{"compound": "tetragonal Ta4Re", "space_group": "I4/m, #87", "method": "TM", "remark": "doubtful: it includes the strain energy of another functional's geometry", "enthalpy of formation [eV per atom]": -0.20}
{"compound": "Ti4AuZn3", "space_group": "P4/mmm", "method": "PBEsol", "N(E) within ~0.2 eV of EF [states/eV per atom]": 1.165}